Calculations on gaseous InMeBr2⁻ (doublet, anion of: dibromo(methyl)indium) with ωB97X-D3(BJ) yield a In-C distance of 2.198 Å, a In-Br distance (center to ligand) of 2.608 Å, a Br-In-Br angle of 106 degrees and a Br-In-C angle of 105 degrees.
Calculations on the splitting of CoCl(g) into atomic cobalt and atomic chlorine with PBE0-D3(BJ)//ωB97X-D3(BJ) (remark: not checked against measurements; the double hybrid and the other functionals disagree) yield a bond dissociation energy at 0 K of 3.88 eV.
With r2SCAN+rVV10, we obtain for atomic Cl adsorbed on fluorinated rutile SnO2(110), with 4.7 terminal F and 4.7 bridging F per nm² (coverage 0.78 per nm²) a shortest nonbonded distance from adsorbate Cl to surface F of 2.68 Å.
Calculations on the reaction Ti-O + H2O → Ti-OH + H-O of one molecule with one Ti-O bond in amorphous phase of SrTiO3 (at one 1.8 Å bond picked for a low transition state, with the attacked Ti bonded to 5 O, and the leaving O to 1 Ti and 3 Sr at angles of 100°, 100° and 106° to the bond) with r2SCAN+rVV10 (remark: a learned potential made the glass; other bonds change too; the attacked bond doesn't fully break) yield a zero-point correction to the reaction energy (from the free gas and the empty glass) of 0.12 eV.